Simulation summary

TASK run on Hf2CrMn3 in R-3m finished: net magnetic moment μ = 1.67 μ_B/atom
r2SCAN-L run on TiRhAl2 in I4/mmm, under an applied pressure of 4.5 GPa finished: net magnetic moment μ = 0.33 μ_B/atom
DFT (LDA) run on CaFe2Si2 in I4/mmm, under uniaxial strain of -1% in the [100] direction finished: net magnetic moment μ = 0.54 μ_B/atom
AM05 run on PdNi2Ga in P4/mmm, (110)-plane biaxial strain: -1.6% finished: net magnetic moment μ = 0.16 μ_B/atom
WC run on MnCo2Al in Fm-3m finished: net magnetic moment μ = 1.01 μ_B/atom [experiment: saturation moment per atom 1.01 μB (L2_1 Heusler)]
DFT-HSE06 run on η-Mn3N2, under uniaxial strain of -2.4% in the [001] direction finished: net magnetic moment μ = 0.00 μ_B/atom
AM05 run on A15 Fe finished: net magnetic moment μ = 2.40 μ_B/atom [experiment: Fe (bcc α): saturation moment per atom 2.2 μB]
DFT-PBEsol run on BaVO2 in R-3m (remark: not the ground state) finished: net magnetic moment μ = 0.56 μ_B/atom
DFT-HSE06 run on ScTiIn in Cmcm finished: net magnetic moment μ = 0.70 μ_B/atom
DFT-r2SCAN run on Ni2Bi in Fd-3m finished: net magnetic moment μ = 0.27 μ_B/atom
DFT-r2SCAN run on Y2Mn4SnSi3 in Amm2 finished: net magnetic moment μ = 0.93 μ_B/atom
DFT-r2SCAN run on CsCl-type CoSi in Pm-3m, +2.25% shear strain between [001] and [110] finished: net magnetic moment μ = 0.47 μ_B/atom